Computed values

an O vacancy near the interface of monoclinic HfO2(001) on amorphous SiO2, 0.8 Å into the monoclinic HfO2 from interface 2 | hybrid DFT (HSE06) (remark: one site in one model; this method missed its lab check) | transition level above valence band of monoclinic HfO2 (0/-1): 5.42 eV